Compound, Symmetry, Theory, Remark, Formation energy from the elements [eV/atom]
GaAl2N2As, P21, WC, doubtful: it includes the strain energy of another functional's geometry, -0.9